Simulation summary

PET-MAD-S 1.6 (machine-learned potential) run on Zr2HfTaGe4 (space group Pmmm), 1 + 1 superlattice finished: heat of formation = -0.41 eV atom⁻¹
SevenNet-0 (machine-learned potential) run on CoNiAsP (space group P3m1), 3 + 3 superlattice finished: heat of formation = -0.42 eV atom⁻¹
DFT (PBEsol) run on In4N2SbAs (space group Pmm2), 1 + 1 superlattice finished: heat of formation = 0.17 eV atom⁻¹
PBE+D3 run on SbGaSe2S, sheet (remark: doubtful: it includes the strain energy of another functional's geometry) finished: heat of formation = -0.32 eV atom⁻¹